Calculated properties

We ran HSE06 on r2SCAN+rVV10 geometries on La-doped tetragonal (P42/nmc) ZrO2 with La on 12.5% of cation sites and compensating vacancies on 3.12% of O sites (epitaxially strained to the (111) plane of the polar phase at 0% biaxial strain, in its own lowest-energy orientation, single Zr28La4O62 SQS) (remark: not checked against measurements; the tetragonal cell is distorted, and is tetragonal only on average) and found that its calculated E_g (counting any defect levels) is 5.5 eV.

When the reaction Ir(EtCp)(chd)(g) + 35/2 H2(g) → Ir(s) + 13 CH4(g) (chd: 1,3-cyclohexadiene) is calculated with CCSD(T) with measured sublimation enthalpies, the enthalpy of reaction at 298 K is -12.06 eV.